DFT results

DFT (r2SCAN) run on amorphous In-Ga oxide (In:Ga = 2:1), H atom (of a hydroxyl; nearest O at 1.005 and 1.66 Å; its O has Ga at 1.98 Å (which has 5 O), Ga at 2.10 Å (5 O), In at 2.14 Å (6 O)) at interstitial H (charge +1; as a hydroxyl; nearest metals Ga at 2.5 Å, Ga at 2.6 Å, In at 2.7 Å, In at 2.8 Å and In at 2.9 Å) (remark: such values missed their lab check, which had only other elements; a learned potential made the glass) finished: nuclear quadrupole coupling constant C_Q of ²H = 0.180 MHz, electric field gradient asymmetry parameter = 0.03
r²SCAN on r²SCAN+rVV10 geometries run on bare wurtzite ZnO(10-10), surface Zn atom (bonded to 3 O, and to Cl of the adsorbate; level with the adsorbate-free surface's top heavy atom; one of 4 alike) beside the adsorbed product of the step HfCl4 → HfCl3* + Cl*, coverage 0.75 per nm² (remark: the product may have lower forms) finished: Zn Bader charge (ground state) = 1.24 e, QTAIM charge of Zn in the presence of the core hole, including the hole's charge = 1.83 e, max–min spread in initial-state Zn 2p3/2 chemical shifts among like atoms = 0.65 eV
ωB97X-D3(BJ) run on gaseous LaH(vinyl)2⁻, doublet, anion of: hydridodivinyllanthanum finished: zero-point energy = 2.304 eV
DFT-PBEsol run on interstitial H at the coincidence interface of B20 CoSi(001) with Ti(0001), one solute atom per 1.15 nm², matched at 6:15 surface cells, rotated by 0°, Ti strained by 3.4% and -0.5% (remark: the same calculation in r2SCAN missed its lab check; an idealized interface, with no sites tried inside the Ti; the partner has distorted; the interface was relaxed in a higher electronic state; the conductor would break within itself first) finished: Rice-Wang change in cleavage work per impurity atom (negative when embrittling), impurity left on the CoSi side of the cleaved interface = 0.51 eV
r²SCAN+rVV10 run on a single H adatom on Cu(111) finished: d(ad–Cu), shortest, most stable site = 1.73 Å, adatom height at the lowest-energy site, relative to the outermost atom of the clean surface = 0.99 Å, Bader charge at the most stable site = -0.30 e, absolute value of the Hirshfeld-projected spin moment on the adatom, most stable site = 0.00 μB, E(hcp) − E(fcc) = 0.001 eV
r²SCAN+rVV10 run on Pca2₁ Hf0.5Zr0.5O2 with 6.25% Zn on cation sites, compensated by vacancies on 3.12% of O sites, stress-free, one quasi-random Hf15Zr15Zn2O62 cell, single domain, axis 1 the long one and 3 along the polarization as counted from fluorite (remark: not checked against measurements) finished: piezoelectric coefficient d33 = -1.2 pm/V, piezoelectric coefficient d31 = -1.1 pm/V, piezoelectric coefficient d32 = -2.5 pm/V, piezoelectric coefficient d15 = 0.2 pm/V, piezoelectric coefficient d24 = 9.9 pm/V, substrate-clamped piezoelectric response d33,f along c = -2.37 pm/V
ωB97M-V/SMD//B3LYP-D4 with no outer waters run on aqueous conversion of [Cr(OH)(H2O)4]⁺ (square pyramidal, quintet) to [Cr(OH)(H2O)3]⁺ (square planar, quintet), balanced by liquid water (remark: not checked against measurements) finished: ΔG⦵ at 25 °C = 6.8 kJ mol⁻¹
rev-vdW-DF2 run on reaction Ti(CH3CH(CH3)O)4(NH)* → Ti(CH3CH(CH3)O)3(NH)* + CH3CH(CH3)O* on N/Ti-terminated TiN(100) (remark: this method puts whole depositions too far uphill) finished: energy of reaction with all species adsorbed separately = 0.04 eV
DFT (r2SCAN) run on iridium (space group Fm-3m, #225), sulfur hopping between interstitial positions, at the highest saddle for diffusion in three dimensions, S next to 4 Ir finished: vibrational quantum of S for the lower of two modes orthogonal to the reaction coordinate (rigid host) = 78 meV, higher vibrational energy ħω of S perpendicular to the migration path (host atoms fixed) = 78 meV
a collision-limit estimate on ωB97M-V//PBE0-D3(BJ) with Lindemann falloff run on gas-phase reaction cyclo[C(CH2CH3)CH2CH2CHCHCH] → cyclo[C(CH2CH3)CH2CHCHCHCH] + H (remark: not checked against measurements) finished: upper bound on the rate constant as log10(k/s⁻¹), 300 °C, 100 Pa N2 = -11.9
ωB97M-V/SMD//B3LYP-D4 run on aqueous Si–N cleavage of the Si(NH2)2F-NHSiH3 cluster model of SiN_x with water as the reactant and H2SO4 as the promoter, 3 further explicit waters, etchant at 1 mol/L, its parts already together, associative path (remark: this method missed its lab check) finished: G(reactant complex) − G(separated reactants) at 25 °C = 3.8 kJ mol⁻¹, Gibbs energy change from the separated reactants to the first intermediate (adduct) at 25 °C = -35.1 kJ mol⁻¹, free energy at 25 °C of the second activated complex (2 hydrogen transfers) relative to the sum of the individual reactant free energies = -22.4 kJ mol⁻¹, relative free energy at 25 °C of the adduct formed as the second intermediate, with the sum of the isolated reactants set to zero = -63.7 kJ mol⁻¹, G_rel of the 3rd TS (Si-O bond-forming step, T = 25 °C, zero at separated reactants) = -56.6 kJ mol⁻¹, G_rel of the 3rd intermediate (adduct, T = 25 °C, zero at isolated reactants) = -70.6 kJ mol⁻¹
DFT-PBEsol run on cluster of 4 Mo atoms on the bare GaN(10-10) surface, unreacted with the surface (remark: the same calculation in r2SCAN+rVV10 missed its lab check; rests on an intact structure that is metastable against reacting with the surface) finished: energy of the heaped or upright form less the flat-lying form = 0.54 eV
ωB97M-V//ωB97X-D3(BJ) run on process AlH(g) + e⁻ → Al(g) + H⁺(g) + 2e⁻ (remark: not checked against measurements) finished: thermochemical onset at 0 K = 16.57 eV
ωB97M-V//ωB97X-D3(BJ) run on gas-phase dissociation Ru(Me-amd)2(CO) → Ru(Me-amd)2 + CO, Me-amd: N,N'-dimethylacetamidinato (remark: not checked against measurements; far from the other functionals) finished: D_0 = 1.46 eV
DFT (r2SCAN) run on wz-Al0.75Sc0.25N with a cation-site Ga concentration of 16.7%, (0001) film at +1% biaxial strain, one quasi-random Al28Sc12Ga8N48 cell, single domain (remark: the same calculation in r2SCAN+rVV10 missed its lab check) finished: effective piezoelectric coefficient d33,f of a clamped film along the film normal = 9.36 pm/V
r²SCAN ΔSCF on r²SCAN+rVV10 geometries run on clean NiSi(010) surface (indexed in Pnma with b as the shortest axis), surface Ni atom (bonded to 4 Si, and to 2 C of the adsorbate; 0.2 Å above the adsorbate-free surface's top heavy atom) beside intact adsorbed MgCp2, coverage 0.89 per nm² (remark: its lab check passed, but had no case like this; the thin slab distorts; the surface is metastable, as it has a lower form; partly dissociated, with a bond stretched by over 18%; at best metastable, as a reacted form is lower) finished: Ni 2p3/2 BE shift from the substrate signal = -0.69 eV, initial-state contribution to the Ni 2p3/2 core-level shift relative to the substrate peak = -0.71 eV, final-state contribution to the Ni 2p3/2 core-level shift relative to the substrate peak = 0.02 eV
PBEsol on r²SCAN geometries run on CoSi2 (space group Fm-3m), W migration by the interstitial mechanism (remark: not checked against measurements) finished: migration barrier in all three dimensions = 3.04 eV, highest saddle-point energy along the W diffusion path relative to bulk W = 3.75 eV
ωB97M-V//ωB97X-D3(BJ) run on gas-phase dissociative electron attachment e⁻ + Ga(vinyl)2 → Ga(vinyl) + C2H3⁻ (remark: not checked against measurements) finished: thermochemical onset at 0 K = 1.00 eV
a collision-limit estimate on ωB97M-V//PBE0-D3(BJ) run on gas-phase reaction Ta(NEt)Br3 → Ta(NEt)Br2 + Br (remark: not checked against measurements) finished: log10(k∞,max/s⁻¹) at 200 °C = -25.9, log10(k∞,max/s⁻¹) at 300 °C = -18.3, log10(k∞,max/s⁻¹) at 400 °C = -13.0
PBEsol on HSE06 geometries run on a-HfO2/a-InGaZnO4 stack, model's only O atom bonded to two Hf, one Ga and one Zn in the amorphous HfO2 in a stack (remark: atoms' shifts narrowly missed their lab check; one small model of the interface; the band offset between the layers probably has the wrong sign) finished: O 1s binding energy shift without final-state screening, with zero at the mean line inside the amorphous InGaZnO4 film = -0.38 eV
harmonic transition-state theory on r²SCAN+rVV10//rev-vdW-DF2 run on the reaction Al(CH2CHCH2)(C2H5)* → Al(C2H5)* + CH2CHCH2* on Al/Rh-terminated RhAl(110) (remark: the same calculation in rev-vdW-DF2 missed its lab check on barriers) finished: log₁₀(k_−1/s⁻¹), reverse step, per site with θ = 1 for each reacting adsorbate, T = 300 °C = 7.4
optB88-vdW//rev-vdW-DF2 run on Ru(10-15) with adsorbed HCOOH (remark: the same calculation in rev-vdW-DF2 missed its lab check; some starts fell apart, so it may be short-lived) finished: surface binding energy of the adsorbate, Eb (negative if bound) = -1.29 eV, formation energy taking H2O(g), CH4(g) and H2(g) as reference states = 0.62 eV
PBEsol ΔSCF on r²SCAN+rVV10 geometries run on α-cristobalite SiO2(101) with 4.9 single silanols per nm², surface O atom (bonded to Si, and to Zr of the adsorbate; 0.3 Å below the adsorbate-free surface's top heavy atom) beside the adsorbed product of the step O-Zr(C5H5)(NMe2)2* + H → O-Zr(C5H5)(NMe2)* + HNMe2 (earlier: ZrCp(NMe2)3 binds at O-H and loses NMe2 as HNMe2), coverage 0.61 per nm² (remark: its lab check passed, but had no case like this; the product may have lower forms) finished: O 1s core-level binding energy (CLBE, from the surface's pre-adsorption vacuum level, aligned to one measured peak) = 536.34 eV, O 1s BE shift from the substrate signal = -1.60 eV
r²SCAN+rVV10 run on PEt3 adsorbed on hydroxylated α-Al2O3(0001), with 15.3 bridging OH per nm², coverage 0.73 per nm², intact (remark: not checked against measurements) finished: adsorption energy, negative when adsorption is favourable = -0.77 eV
RPBE + a wind-force scattering model run on W5Si3 (space group I4/mcm), jump of one host W atom into a neighboring W vacancy, 2.73 Å jump with fractional vector -0.2, 0.2, 0, from the 16k W site to an equivalent one (remark: the same calculation in r2SCAN missed its lab check; the calculated sign isn't robust; its sign is often wrong in transition metals) finished: electron-wind coefficient K = Z*_wind ρ for current along the jump (negative for a push along the electron flow) = -96 μΩ cm
DFT-PBEsol run on C at the asymmetric 82° grain boundary (-1 3 -2)/(-1 0 1) in C54 TiSi2, lowest arrangement found, 4.97 solute atoms per nm², with a the shortest axis and c the longest (remark: not checked against measurements) finished: mean energy change per solute atom on segregation from its lowest-energy site in bulk TiSi2 (negative if trapped) = -1.31 eV
RPBE//r²SCAN+rVV10 run on LaF3 bulk phase (space group P-3c1), etch reaction LaF3(s) + 3 CH3COOH(g) → La(CH3COO)3(g) + 3 HF(g) (remark: only r2SCAN+rVV10 has a lab check's verdict) finished: overall reaction energy per atom removed = 2.61 eV
r²SCAN+rVV10 run on (NH2 + H)/Si(100)-(2×1) (1 NH2 and 1 H per dimer, all NH2 on the same side of the row), full inhibitor layer of aniline (bound by aniline → C6H6N* + H*, opening a bond of the surface), 1.18 nm² cell, 2.5 molecules per nm² (remark: this layer may not form) finished: ⟨d(N–Si)⟩ for bonds to the surface = 1.74 Å, difference in cell dipole moment, inhibited minus uninhibited surface (positive if its positive end points outward) = -0.10 e Å
r²SCAN on HSE06 geometries run on 4H-carborundum, substitutional boron impurity at the silicon site (B_Si), 4H polytype, charge 0, spin 1/2, on the hexagonal site of Si, about Cs symmetry finished: summed spin population Σρ(B) = 0.02 electrons, summed spin population Σρ(C) = 0.93 electrons, summed spin population Σρ(Si) = 0.05 electrons
r²SCAN ΔSCF on r²SCAN+rVV10 geometries run on bare AlN(10-10), surface Al atom (bonded to 3 N, and to F of the adsorbate; 0.1 Å above the adsorbate-free surface's top heavy atom; Al-N 1.88 to 1.95 Å, Al-adsorbate F 1.66 Å; one of 2 alike) beside reacted WF6 (split into F4W (on Al and N) and 2 × F (on Al)), coverage 1.08 per nm² (remark: its lab check passed, but had no case like this; its calibration, in a metal, may not carry over; other products may be lower) finished: Al 2p3/2 core-level binding energy (CLBE, from the surface's pre-adsorption vacuum level, aligned to one measured peak) = 78.14 eV
LAK on r²SCAN geometries run on amorphous In-Ga-Zn-O (In:Ga:Zn = 2:1:1), In atom (neighbours O at 2.16, 2.17, 2.20, 2.21, 2.28 and 2.29 Å; nearest metal Zn at 3.09 Å; 4.8 Å from the defect) at an O vacancy (charge +1; the missing O was bonded to 1 Ga and 2 Zn; nearest metals Ga at 1.8 Å, Zn at 2.0 Å, Zn at 2.8 Å, Zn at 3.0 Å and Zn at 3.3 Å) (remark: a learned potential made the glass; this form is never the stable one in HSE06) finished: atomic s spin population ρs in the PAW sphere = 0.001 electrons, p contribution to the atom's net spin in its projector augmented-wave (PAW) sphere = 0.001 electrons, atomic d spin population ρd within the PAW radius = 0.001 electrons
transition-state theory on rev-vdW-DF2 with r²SCAN+rVV10's prefactor run on single Ru adatom on bare W-terminated WC(0001) (remark: the same calculation in r2SCAN+rVV10 missed its lab check on barriers) finished: hopping rate per path in the easiest direction at 25 °C = 18 s⁻¹, hopping rate per path in the easiest direction at 100 °C = 3500 s⁻¹, hopping rate per path in the easiest direction at 250 °C = 1.4e+06 s⁻¹, hopping rate per path in the easiest direction at 400 °C = 3.9e+07 s⁻¹